First-principles data

DFT-r2SCAN run on IrSi in Pnma, added Pt atom, having taken the site of one Ir, which it pushed off finished: partial charge on platinum from Bader analysis = -0.76 e, local magnetic moment on Pt = 0 μB, relaxation volume ΔV_rel = 20.6 Å3, d_min(Pt-Si) = 2.43 Å, d_min(Pt-Ir) = 2.77 Å
DFT-r2SCAN run on zirconium disilicide in Cmcm, Pt diffusing by the vacancy mechanism, Zr-site substitution with a V_Zr partner, c < a < b setting finished: Q_Bader(Pt), lowest-energy state = -2.64 e, magnetic moment of the platinum atom in the minimum-energy configuration = 0 μB, defect relaxation volume in the ground state = 3.1 Å3, shortest Pt-Si distance in the lowest-energy state = 2.31 Å, shortest Pt-Zr distance in the lowest-energy state = 2.91 Å
r2SCAN on r2SCAN+rVV10 geometries run on pristine platinum (111) substrate, surface Pt atom (bonded to H and 9 Pt, and to Si of the adsorbate; 0.2 Å above the adsorbate-free surface's top heavy atom) beside reacted SiH(NMe2)3 (split into C6H18N3Si (on Pt) and H (on Pt)), adsorbed at a surface density of 0.94 × 10¹⁴ per cm² (remark: other products may be lower) finished: Bader atomic charge q(Pt) in the electronic ground state = -0.57 e, Bader charge of Pt with the core hole (hole charge included) = -0.43 e
DFT-r2SCAN run on molybdenum monocarbide in P6̄m2, Pt diffusing by the vacancy mechanism, C-site substitutional–vacancy pair, vacancy also on the C site finished: Bader atomic charge of platinum in the transition-state configuration = -0.61 e, magnetic moment of Pt at the transition state = 0 μB, relaxation volume at the saddle point = 16.7 Å3, shortest Pt-C interatomic distance at the saddle point = 2.12 Å, shortest Pt-Mo interatomic distance at the saddle point = 2.28 Å
DFT-r2SCAN run on TaN in P-6m2, added Pt atom, having taken the site of one N, which it pushed off finished: partial charge on platinum from Bader analysis = -1.01 e, local magnetic moment on Pt = 0 μB, relaxation volume ΔV_rel = 27.6 Å3, d_min(Pt-N) = 2.04 Å, d_min(Pt-Ta) = 2.41 Å
DFT-r2SCAN run on niobium(III) nitride in P6̄m2, added Pt atom, on a N site, having kicked out the N atom finished: partial charge on platinum from Bader analysis = -0.91 e, local magnetic moment on Pt = 0 μB, relaxation volume ΔV_rel = 27.0 Å3, d_min(Pt-N) = 2.04 Å, d_min(Pt-Nb) = 2.42 Å
DFT-r2SCAN run on OsAl in Pm3̄m, Pt diffusing by the vacancy mechanism, Os-site substitutional–vacancy pair, vacancy also on the Os site finished: Bader atomic charge of platinum in the transition-state configuration = -2.10 e, magnetic moment of Pt at the transition state = 0 μB, relaxation volume at the saddle point = 2.9 Å3, shortest Pt-Al interatomic distance at the saddle point = 2.61 Å, shortest Pt-Os interatomic distance at the saddle point = 2.92 Å